Calculated properties

1. Ti<sub>2</sub>WVSi<sub>4</sub> (space group Pmm2, No. 25): SevenNet-l3i5 (machine-learned potential) formation energy -0.41 eV/atom
2. Cd<sub>5</sub>S<sub>2</sub>Se<sub>2</sub>Te (space group R3m, No. 160): AM05 (remark: doubtful: it includes the strain energy of another functional's geometry) formation energy -0.52 eV/atom
3. AlScIn2N4 (space group Cm): PBEsol formation energy -0.69 eV/atom
4. CoRuW<sub>6</sub> (space group Pm-3, No. 200): PBEsol formation energy 0.12 eV/atom
5. Ti3Pt2PdCu2Al (space group Amm2): HSE06 formation energy -0.69 eV/atom
6. ordered InCl<sub>0.4</sub>Br<sub>0.6</sub> (space group C2/m, No. 12): rVV10 (remark: doubtful: it includes the strain energy of another functional's geometry) formation energy -0.94 eV/atom
7. Zr<sub>3</sub>TiS<sub>5</sub>Se<sub>3</sub> (space group P3m1, No. 156): PBEsol (remark: doubtful: it includes the strain energy of another functional's geometry) formation energy -1.46 eV/atom
8. ZrCaH<sub>6</sub> (space group Fm-3m, No. 225): HSE06 formation energy -0.07 eV/atom
9. Hf2Pt2Se7Te (space group Pm): rVV10 formation energy -0.72 eV/atom
10. AlWTaTi (space group P4mm, No. 99): LDA (remark: doubtful: it includes the strain energy of another functional's geometry) formation energy -0.21 eV/atom
11. MgGeP2 (space group I-42d): PBEsol formation energy -0.29 eV/atom
12. LaSn3P4 (space group Pm-3m): PBEsol formation energy -0.33 eV/atom
13. GaZn<sub>2</sub>AuBa (space group Imm2, No. 44): optB88-vdW (remark: doubtful: it includes the strain energy of another functional's geometry) formation energy -0.45 eV/atom
14. chalcostibite CuSbS<sub>2</sub> (space group Pnma, No. 62): PET-OMAD-S (machine-learned potential) formation energy -0.30 eV/atom; vs experiment: formation enthalpy -119 kJ/mol (298 K, EMF)
15. WSc<sub>6</sub>O<sub>12</sub> (space group R-3, No. 148): HSE06 formation energy -3.43 eV/atom; vs experiment: formation enthalpy -6577.2 kJ/mol
16. Na2Cu2SnTe4 (space group C2/m): BEEF-vdW formation energy -0.39 eV/atom